Calculated properties

fergusonite lutetium orthotantalate in C2/c, No. 15; G0W0 with the Bethe-Salpeter equation (from r²SCAN); lowest direct exciton energy (G0W0+BSE): 5.56 eV; theoretical Eb of the optical-gap exciton: 0.93 eV